Simulation summary

We ran PET-OMAD-S (machine-learned potential) on CdHgSeTe (P3m1) (-0.5% uniaxial strain along [0001]) and found that its lowest zone-center optical phonon frequency (negative if imaginary) is 19.22 cm-1.
We ran rigid-ion Morse (force field) on ordered Sn0.25Si0.75O2 (P3m1, #156) and found that its lowest zone-center optical phonon frequency (negative if imaginary) is -169.3 cm-1.
We ran MACE-MPA-0 (machine-learned potential) on RuCo (P2/m, #10) and found that its lowest zone-center optical phonon frequency (negative if imaginary) is 83.97 cm-1.
We ran SevenNet-l3i5 (machine-learned potential) on In4P3As (Amm2) and found that its lowest zone-center optical phonon frequency (negative if imaginary) is 56.20 cm-1.
When zirconium(IV) chloride (ZrCl4) (P2/c, #13) (under uniaxial strain of +2.4% in the [100] direction, other dimensions fixed) is calculated with PBE+D3(BJ), the lowest zone-center optical phonon frequency (negative if imaginary) is 36.73 cm-1, the relative permittivity εr (electronic contribution, averaged over directions) is 3.287 and the direction-averaged n(0) is 1.813.
When Al2InP2As (P3m1, #156) is calculated with PET-OMat-S (machine-learned potential), the lowest zone-center optical phonon frequency (negative if imaginary) is 54.14 cm-1.
We ran PBEsol on BaF2 (Fm-3m) (on the lattice of SrF2) (remark: doubtful) and found that its lowest zone-center optical phonon frequency (negative if imaginary) is 296.0 cm-1.
We ran PET-MAD-S 1.6 (machine-learned potential) on Ta2Zr (I4/mmm, #139) (uniaxial [001] strain of +3%) and found that its lowest zone-center optical phonon frequency (negative if imaginary) is 125.4 cm-1.
We ran PET-MAD-S 1.6 (machine-learned potential) on ordered PbS0.5Se0.5 (P2/m, #10) and found that its lowest zone-center optical phonon frequency (negative if imaginary) is 19.18 cm-1.
We ran r2SCAN on HfZr2TiO8 (I-42m) (-2% biaxial strain in the (110) plane) and found that its lowest zone-center optical phonon frequency (negative if imaginary) is 83.16 cm-1.
When w-aluminum nitride is calculated with PET-OMAD-S (machine-learned potential), the lowest zone-center optical phonon frequency (negative if imaginary) is 225.3 cm-1.
When zinc-blende iron mononitride (F-43m, #216) ((001) plane strained biaxially by -1.2%) is calculated with PET-MAD-S 1.6 (machine-learned potential), the lowest zone-center optical phonon frequency (negative if imaginary) is 671.0 cm-1.
We ran r2SCAN on ordered Sn0.5Ge0.5Se0.5Te0.5 (R3m, #160) and found that its lowest zone-center optical phonon frequency (negative if imaginary) is 54.72 cm-1.
When AlSiGeNbO8 (I-4m2) is calculated with MACE-MPA-0 (machine-learned potential), the lowest zone-center optical phonon frequency (negative if imaginary) is 61.09 cm-1.
When wurtzite boron nitride ((0001) plane strained biaxially by -1.5%) is calculated with PBEsol, the lowest zone-center optical phonon frequency (negative if imaginary) is 472.2 cm-1 and the relative permittivity εr (electronic contribution, averaged over directions) is 4.561. As measured, unstrained BN (cubic, F-43m) has an electronic permittivity of 4.5 (300 K).
When HfZn2Al (P4/mmm) is calculated with PET-OMat-S (machine-learned potential), the lowest zone-center optical phonon frequency (negative if imaginary) is 117.7 cm-1.
When Mg6SeTe5 (Cmmm, #65) ((001) plane strained biaxially by +2.4%, remaining dimensions unchanged) is calculated with PBEsol, the lowest zone-center optical phonon frequency (negative if imaginary) is -77.17 cm-1.
We ran SevenNet-l3i5 (machine-learned potential) on AlSc2Y2N5 (R3m, #160) and found that its lowest zone-center optical phonon frequency (negative if imaginary) is 97.51 cm-1.
When 4H-germanium ((0001) plane strained biaxially by +2%) is calculated with Tersoff (force field), the lowest zone-center optical phonon frequency (negative if imaginary) is 72.44 cm-1.
When RhAl3 (P4/mmm) is calculated with PET-OMat-S (machine-learned potential), the lowest zone-center optical phonon frequency (negative if imaginary) is 63.27 cm-1.
We ran PET-OMat-S (machine-learned potential) on MnCuTi2O6 (R3) and found that its lowest zone-center optical phonon frequency (negative if imaginary) is -156.3 cm-1.
When Ta2AgCuO6 (R32, #155) is calculated with MACE-MPA-0 (machine-learned potential), the lowest zone-center optical phonon frequency (negative if imaginary) is 51.57 cm-1.
When In2Na (I4/mmm, #139) is calculated with PW91, the lowest zone-center optical phonon frequency (negative if imaginary) is 58.02 cm-1.
We ran PBEsol on barium aluminum tantalate (Ba2AlTaO6) (P4/mmm, #123) and found that its lowest zone-center optical phonon frequency (negative if imaginary) is 108.1 cm-1.